First-principles data

ordered Ir$_{2}$Si$_{0.5}$Ge$_{0.5}$ in Pmn2$_{1}$, #31
functional: DFT-LDA
density of states within about 0.4 eV of the Fermi energy: 0.535 states/eV per atom

(100) PrAgSb$_{2}$ surface in P4/nmm, #129, 4.3 Å film
functional: GGA-PBEsol
electron work function: 4.12 eV

(10$\bar{1}$0) Sc$_{2}$S$_{3}$ surface in R$\bar{3}$c, #167, 5.5 Å film
functional: EV93
theoretical minimum direct band gap: 2.131 eV
experiment: bulk Sc2S3 (Fddd): band gap 2.8 eV

(100) KEuPdO$_{3}$ surface in C2/m, #12, 18.9 Å film
functional: HISS
theoretical band-gap energy: 3.06 eV